First-principles data

When a Si vacancy with added 3 H near the interface of pseudomorphic Si0.5Ge0.5 on Si(001) (z = 3.4 Å into Si, with z = 0 at interface 1) is calculated with HSE06 (remark: one site in one model; not checked against measurements), the binding energy (positive if bound) relative to 3 separate atoms of interstitial H 6.8 Å into the Si (Fermi level at the VBM of Si0.5Ge0.5) is 6.37 eV, the binding energy (positive if bound) relative to 3 separate atoms of interstitial H 6.8 Å into the Si (Fermi level at mid-gap of Si0.5Ge0.5) is 6.70 eV and the binding energy (positive if bound) relative to 3 separate atoms of interstitial H 6.8 Å into the Si (Fermi level at the CBM of Si0.5Ge0.5) is 5.19 eV.